Computed values

rutile TiO2, Mg–vacancy defect pair (Mg_Ti–V_O), charge +1, spin 1/2, about C1 symmetry, nucleus: Ti with 6 O at 1.82 to 2.24 Å, 2.24 Å from the atom with the most spin; DFT-HSE06 (remark: this charge is never the stable one); A_iso(⁴⁷Ti): 2.06 MHz; ⁴⁷Ti anisotropic hyperfine coupling b (A∥ = a + 2b): -0.09 MHz; e²qQ/h of ⁴⁷Ti: -23.1 MHz; quadrupolar asymmetry parameter ηQ: 0.86; ∫(ρ↑ − ρ↓) dV over the atom's Voronoi cell: -0.013 electrons; spin-up minus spin-down s occupation in the atom's PAW sphere: -0.001 electrons